Be$_2$Ti$_3$O$_8$ (C2/m, monoclinic); r2SCANh, of the electrons alone, at long wavelengths; birefringence Δn 0.431; optical refractive index 2.224
Zn3FeB6O13 (Cm); r2SCAN+U, at 300 K with vibrations; r2SCAN+U volume at 300 K including vibrational effects 9.20 Å³ per atom
CuIn$_3$Se$_5$ (P1, triclinic); phonons at Γ and the response to a field (r2SCAN+rVV10); static permittivity entered in the AMSET transport calculation 11.8; effective polar phonon frequency in energy units 22 meV
NaAgGeS3 (Cc); r2SCAN with the gap of HSE06, with independent particles; k$_{film}$(193 nm) 1.12; film n at 193 nm 2.27
Sr$_6$NiIn$_2$ (P$\bar{6}$2m, hexagonal); DFT-r2SCAN; density ρ 4.02 g/cm^3; ΔE vs. competing phases 113 meV per atom; cohesive energy (E$_{coh}$) 2.45 eV atom⁻¹; density of states at the Fermi energy 1.02 per eV per atom
ZnGa$_2$SnN$_4$ (P$\bar{4}$2m, tetragonal), temperature: 300, grain: 20; DFT-HSE06; phonon thermal conductivity along c at 300 K from Boltzmann transport calculations with the HSE06 hybrid functional 76.73 W m⁻¹ K⁻¹
Sr$_7$LaO$_8$ (Fm$\bar{3}$m, cubic); r2SCAN+rVV10; total magnetic moment per atom 0.00 Bohr magnetons per atom
Ruddlesden-Popper Sr$_2$MnO$_4$; r2SCAN+U; density ρ 5.45 g/cm^3; ΔE vs. competing phases -6 meV per atom
Fe$_5$O$_7$ (F$\bar{4}$3m, cubic); r2SCAN+U; density ρ 4.13 g/cm^3; ΔE vs. competing phases 165 meV per atom
Sr$_3$Ni$_6$Sb$_4$As$_2$ (Immm, orthorhombic); DFT-r2SCAN; total magnetic moment per atom 0.00 Bohr magnetons per atom
LiBaInTe$_2$ (R3m, rhombohedral); DFT-r2SCAN; modulus of elasticity in shear 9 GPa; Young's modulus 23 GPa
PbHfF$_6$ (Cmme, orthorhombic); r2SCAN, of the electrons alone, at long wavelengths; birefringence Δn 0.019; optical refractive index 1.685
TiPtPb (F$\bar{4}$3m, cubic); DFT-r2SCAN; modulus of elasticity in shear 47 GPa; Young's modulus 127 GPa
PbBiTe$_2$ (R$\bar{3}$m, rhombohedral); DFT-r2SCAN; density ρ 8.23 g/cm^3; ΔE vs. competing phases 147 meV per atom; cohesive energy (E$_{coh}$) 2.62 eV atom⁻¹; density of states at the Fermi energy 0.54 per eV per atom
Sc4Tc3Ni (Im-3m); DFT-r2SCAN; bulk modulus K 132 GPa
GaSbTe (R$\bar{3}$m, rhombohedral); DFT-HSE06; theoretical band-gap energy 0.26 eV
HfZrO$_4$ (I$\bar{4}$m2, tetragonal), temperature: 300; DFT-r2SCAN; lattice thermal conductivity along the c axis at 300 K (BTE, r2SCAN) 6.89 W m⁻¹ K⁻¹
SiPF$_7$ (P1, triclinic); r2SCAN+rVV10; ΔE vs. competing phases 17 meV per atom
ZnIn22SnO32 (R3m); r2SCAN+rVV10, for the best-conducting or the mean polarisation (remark: above a zero of ε1 at 1.49 eV that is too damped to count); energy of the lowest-lying plasmon mode for the most conducting or the mean polarization 16.55 eV
LiZr3Co3SnBi2 (P3m1), temperature: 900, bands: hse06, carriers: holes, doping: 19; r2SCAN's bands fitted to HSE06's (with spin-orbit coupling); band gap used in the calculation (HSE06 with spin-orbit coupling) 1.22 eV
Sc$_5$Ta$_2$C$_4$N$_3$ (R$\bar{3}$m, rhombohedral); Meep, on r2SCAN; extinction ratio of the wire grid at 248 nm 48.9 dB; TM transmittance of the wire-grid polarizer at 248 nm 41 %
Al$_{32}$O$_{47}$ (C2, monoclinic), wavelength: 193, thickness: 2000, diameter: 50, bias: 3, gap: HSE06, bands: hse06; HSE06, without spin-orbit coupling; theoretical photodiode band gap 5.33 eV
MgCdI4 (P-3m1), (10-16) surface; r2SCAN+rVV10; surface energy σ 0.21 J/m2
NaLuMg$_6$S$_8$ (R$\bar{3}$m, rhombohedral); DFT-HSE06; theoretical band-gap energy 3.80 eV
Ag$_2$Mg$_7$Cd$_4$I$_{18}$Br$_6$ (P312, trigonal); r2SCAN+rVV10; total magnetic moment per atom 0.00 Bohr magnetons per atom
Zn$_2$SnP$_2$Te (I$\bar{4}$m2, tetragonal), temperature: 300; Boltzmann equation in r2SCAN+rVV10; mean phonon thermal conductivity κ$_{ph}$ at 300 K calculated using r2SCAN with van der Waals corrections 18.6 W m⁻¹ K⁻¹; 300 K lattice thermal conductivity (LTC) in the lowest-κ direction from r2SCAN Boltzmann transport calculations 11.17 W m⁻¹ K⁻¹; ratio of maximum to minimum directional lattice thermal conductivity at 300 K from the Boltzmann transport equation with the r2SCAN functional 2.00; r2SCAN Boltzmann-equation mean phonon linewidth relative to frequency at 300 K 0.50 %; Wigner coherence term as a fraction of the total lattice thermal conductivity at 300 K (r2SCAN, Boltzmann transport) 0.00 %
Nb$_2$SiC (P6$_3$/mmc, hexagonal); DFT-r2SCAN; density ρ 6.74 g/cm^3; ΔE vs. competing phases 65 meV per atom; cohesive energy (E$_{coh}$) 6.90 eV atom⁻¹; density of states at the Fermi energy 0.30 per eV per atom
La5Pb2Ge2 (Cmce); DFT-r2SCAN; volume 31.9 Å³ per atom
InAl$_2$Sb$_3$(1 0 0) surface (Imm2, orthorhombic); r2SCAN+rVV10; ionization potential 5.01 eV
La$_3$VO$_6$ (Cmc2$_1$, orthorhombic); r2SCAN+U (remark: the magnetic order is undecided); total magnetic moment per atom 0.20 Bohr magnetons per atom
SiSF$_8$(11$\bar{2}$0) surface (R3, rhombohedral); r2SCAN+rVV10; surface energy σ 0.07 J/m2
ZnGaAl$_2$(2 0 1) surface (P4/mmm, tetragonal); r2SCAN+rVV10; surface energy σ 0.97 J/m2